Calculated properties

Q: What does r2SCAN+U give for MnO5V4 (C2/m, no. 12)?
A: The V/N is 10.2 Å³/atom.

Task: estimate the r2SCAN+DMFT at 600 K with a fixed double counting result for BaCo2Ge2 (I4/mmm, no. 139) (double counting: fixed, kelvin: 600).
Answer: relative DMFT spectral weight of the magnetic ions at the poorer gap edge (taken as 0 for no gap or a gap set by a wide band) 0.00 %

Q: What does r2SCAN give for Ba2Sn2Te (I4/mmm, no. 139)?
A: The V/N is 38.5 Å³/atom.

Task: estimate the r2SCAN result for MnO3Sr2 (Pnma, no. 62).
Answer: ρ 5.07 g/cc, signed distance to the hull of all other phases (positive above) 83 meV/atom and E_coh 5.14 eV atom⁻¹

Q: What does r2SCAN give for GeHf6V2 (P-62m, no. 189)?
A: The ρ is 11.50 g/cc, the signed distance to the hull of all other phases (positive above) is 133 meV/atom, the E_coh is 5.82 eV atom⁻¹ and the D(EF) is 0.76 per eV per atom.

Task: estimate the G0W0@HSE06 with spin-orbit coupling result for Bi3O2S3 (I4/mmm).
Answer: signed inversion gap at the G0W0 level (negative when bands are inverted) 0.70 eV, classification margin from one-shot GW 0.70 eV and lasting inversion energy from one-shot GW 0.70 eV

Q: What does r2SCAN give for Nb3NiSi2 (Cmcm)?
A: The ρ is 7.22 g/cc, the signed distance to the hull of all other phases (positive above) is 100 meV/atom, the E_coh is 6.16 eV atom⁻¹ and the D(EF) is 0.59 per eV per atom.

Task: estimate the r2SCAN result for In2MoN2 (P63/mmc, no. 194).
Answer: heat of formation -0.23 eV atom⁻¹

Task: estimate the r2SCAN+rVV10 result for the (110) surface of VAs (P63/mmc).
Answer: specific surface energy 1.69 J/m2

Task: estimate the r2SCAN result for Mn3Cu2 (I4/mmm).
Answer: shear elastic modulus 49 GPa and modulus of elasticity 129 GPa

Q: What does r2SCAN give for Ba2SrGe2 (P21/c)?
A: The V/N is 35.7 Å³/atom.

Task: estimate the HSE06 result for CuLuO3 (P6122, no. 178).
Answer: HSE06 bulk modulus 170 GPa, HSE06 shear modulus G 73 GPa and Young's modulus calculated with HSE06 191 GPa

Q: What does r2SCAN give for the MnMo(210) surface (Pm-3m, no. 221)?
A: The work function φ is 4.02 eV.

Q: What does r2SCAN+U give for LaAuRuO4 (Pmc21)?
A: The ρ is 8.62 g/cc, the signed distance to the hull of all other phases (positive above) is 52 meV/atom and the D(EF) is 0.03 per eV per atom.

Q: What does r2SCAN give for SrY2BiSe6 (P1)?
A: The heat of formation is -1.66 eV atom⁻¹.

Task: estimate the r2SCAN result for In2Ni9V (P4/mmm, no. 123).
Answer: magnetization M 0.12 μ_B/atom

Q: What does r2SCAN give for Al2As2Fe2O17Sr7Ti4 (I4/mmm, no. 139)?
A: The shear elastic modulus is 93 GPa and the modulus of elasticity is 227 GPa.

Q: What does r2SCAN+U give for FeO3Tm (Pnma, no. 62)?
A: The ρ is 8.27 g/cc and the signed distance to the hull of all other phases (positive above) is -24 meV/atom.
Experimentally, it has a density of 8.15 g/cm³ (orthorhombic perovskite).

Task: estimate the PBEsol+DMFT at 600 K with a fixed double counting result for Ge4Ti5 (Pnma, no. 62).
Answer: relative DMFT spectral weight of the magnetic ions at the poorer gap edge (taken as 0 for no gap or a gap set by a wide band) 0.00 %

Task: estimate the r2SCAN+U result for GeNiO5Pt (P-1, no. 2).
Answer: largest atom-resolved magnetic moment 1.68 μB, magnetisation μ0M 0.00 T and ferromagnetic stabilization energy relative to the lowest competing magnetic order -1 meV per magnetic atom

Q: What does r2SCAN+DMFT at 600 K with a fixed double counting, paramagnetic give for Fe3Ni4Zn (P4/mmm) (double counting: fixed, bands: r2scan, kelvin: 600)?
A: The PM-state E_gap (DMFT) is 0.0 eV, the largest long-lived local moment along one axis in paramagnetic DMFT is 2.28 μB and the largest equal-time local moment along one axis in DMFT is 2.57 μB.

Task: estimate the r2SCAN+U result for ZnNi2ZrO5 (P21/c).
Answer: calculated Eg^dir 3.16 eV

Q: What does r2SCAN give for O5Ru2Zn2 (P-1, no. 2)?
A: The V/N is 11.2 Å³/atom.

Q: What does r2SCAN give for AlO2Pt3 (P-3m1, no. 164)?
A: The V/N is 12.1 Å³/atom.